DFT results

rhombohedral BiFeO3 in R3c, at 7.5 GPa
functional: GGA-PBE
ΔV/V0: -6.409 %

hexagonal Rb₅AgTe₃ in P-62m, external pressure of 1 GPa
functional: r2SCAN meta-GGA
ΔV/V0: -9.243 %

ScNbAs2 in P-6m2, at 10 GPa
functional: GGA-PBEsol
ΔV/V0: -6.723 %

tetragonal Pb₂Sn₂Se₃S in I4/mmm, external pressure of 0.5 GPa
functional: r2SCAN meta-GGA
ΔV/V0: -0.916 %